Calculated properties

We ran ωB97M-V/SMD//B3LYP-D4 with no outer waters on aqueous [WO2(C2H4NO2)(OH)2]⁻ (distorted octahedral, singlet, ligand bound by 1 amine N and 1 carboxyl O; ligand, in any protonation state: glycinate) and found that its WBI of the W–O bond to the ligand's carboxyl group is 0.33, its Wiberg bond order between tungsten and the ligand's amine nitrogen is 0.26, its lowest W–oxo Wiberg bond index is 1.56, its maximum W–O(oxo) Wiberg bond index (WBI) is 1.62, its lowest W–OH Wiberg bond index is 0.71 and its highest Wiberg bond index (WBI) between W and a hydroxide ligand is 0.72. We ran ωB97M-V/SMD//B3LYP-D4 with no outer waters on the aqueous species WO$_{2}$(C$_{2}$H$_{3}$O$_{2}$)(OH)$_{3}$²⁻ (distorted octahedral, singlet, ligand bound by 1 carboxyl O; ligand, in any protonation state: acetate) and found that its WBI of the W–O bond to the ligand's carboxyl group is 0.23, its lowest W–oxo Wiberg bond index is 1.49, its maximum W–O(oxo) Wiberg bond index (WBI) is 1.58, its lowest W–OH Wiberg bond index is 0.53 and its highest Wiberg bond index (WBI) between W and a hydroxide ligand is 0.74.